DFT results

At the GGA-PBEsol level, palladium substituting for iridium in Y3Ir2RhZn3 intermetallic (P-62m) (dopant: Pd, 16.7%) shows a density of states within about 0.4 eV of the Fermi level of 0.522 states/eV per atom.
At the r²SCAN level, a neutral Sc vacancy in ScRhCu2 (P4/mmm) (32-atom cell) shows a density of states within about 0.4 eV of the Fermi level of 0.262 states/eV per atom.